First-principles data

crystal, space group, system, theory, remark, result
NiSi, Pnma, "Co migration by the interstitial mechanism, axes b < a < c", PBEsol on r2SCAN geometries, not checked against measurements, "in-plane migration barrier, (100) plane 2.39 eV; migration energy for three-dimensional diffusion 2.71 eV; highest saddle-point energy along the Co diffusion path relative to bulk Co 2.90 eV; E_int − E_min, with E_int for the true interstitial and E_min for the lowest-energy form, on a host site 0.33 eV; interstitial migration energy E_m along a path that never takes a substitutional site 2.43 eV"
C54-TiSi2, -, "diffusion of interstitial N, path: the lowest for long-range travel along one line", RPBE, not checked against measurements, diffusion barrier 0.83 eV
4H-SiC, P63mc, "Zr migration by the interstitial mechanism, path: the lowest for long-range travel within one plane, charge 0", r2SCAN meta-GGA, a change of spin could lower the barrier; not checked against measurements, "diffusion barrier 1.96 eV; pressure derivative of the migration barrier, dE_m/dP 0.4 Å3"
Zr4Al3, P6/mmm, Al vacancy (V_Al), r2SCAN meta-GGA, this method missed its lab check on diffusion in compounds; a lower path may exist, "migration energy along the c axis 6.79 eV; E_a of diffusion along [001], formation energy included, stoichiometric material at 300 °C 8.90 eV"